DFT results

[DFT (PBEsol)] H2MgHgO2F2 in Pm: volume per atom = 10 Å3/atom
[HSE06 hybrid DFT] AlAg2BaSe4 in I222, (1 0 0) surface, film thickness 10.4 Å (remark: doubtful: it includes the strain energy of another functional's geometry): surface energy = 0.3 J m⁻²
[HSE06 hybrid DFT] Zr4RuAlC2 in P-6m2, (11-20) surface, 6.5 Å film (remark: doubtful): near-Fermi-level density of states (DOS, window half-width ≈ 0.2 eV) = 0.360 states/eV per atom
[DFT-LDA] rutile GeO2 in P42/mnm, Rh substituting for Ge, 1 in 8 (remark: doubtful: differences from other cells or methods may come from unequal k-meshes, smearings or other settings): largest local spin magnetic moment μ_spin = 0.523 μB
[r2SCAN+SOC] La3Si2C2 in I4/mmm, (100) surface, 5.7 Å film: near-Fermi-level density of states (DOS, window half-width ≈ 0.2 eV) = 0.728 states/eV per atom
[r2SCAN meta-GGA] Al12W in Im-3, Zn on the Al site, on 1 of 24 sublattice sites: near-Fermi-level density of states (DOS, window half-width ≈ 0.4 eV) = 0.358 states/eV per atom
[DFT (PBEsol)] YB4 in P4/mbm, (1 0 1) surface, film thickness 5.2 Å: near-Fermi-level density of states (DOS, window half-width ≈ 0.2 eV) = 0.303 states/eV per atom
[r2SCAN meta-GGA] Ag2NaAsO4 in I-42m, Bi on the As site, on 1 of 4 sublattice sites: lattice constant a = 4.925 Å, lattice parameter c = 10.22 Å, average distance from the dopant site to its 4 nearest neighbors = 2.019 Å, per-atom volume change ΔV/V_0 = 3.007 %